First-principles data

Zn5HgS6 [P3m1]
functional: PBE0@PBE
calculated electronic band gap: 2.65 eV

GeS, ultrathin sheet, using the GeSe cell parameters
functional: GGA-PBEsol
E_vac − E_CBM: 3.53 eV

MnFe2Si [Fm-3m]
functional: WC
DOS near EF (about ±0.2 eV): 1.007 states/eV per atom
average Fermi velocity: 1.285 10⁵ m/s
spin polarisation of the electronic states near the Fermi level: 97.97 %
largest on-site spin moment: 2.355 μ_B

TiMo2 [Fmmm], +1% biaxial strain in the (010) plane
functional: MACE-MPA-0 (machine-learned potential)
E(ε) − E(0): 3.051 meV per atom
mean in-plane stress σ∥ (positive = tensile): 3.004 GPa

Zn₇S₆Se [R3m]
functional: SevenNet-l3i5 (machine-learned potential)
V/N: 20.7 Å3/atom

TiMoCN [Cm]
functional: SevenNet-0 (machine-learned potential)
remark: without LO-TO splitting
maximum zone-center phonon frequency (no LO-TO splitting): 624 cm⁻¹

SnH₄ [Pban]
functional: vdW-DF-cx
calculated electronic band gap: 5.15 eV

L10 ZnPd [P4/mmm]
functional: LDA
DOS near EF (about ±0.2 eV): 0.204 states/eV per atom
average Fermi velocity: 11.73 10⁵ m/s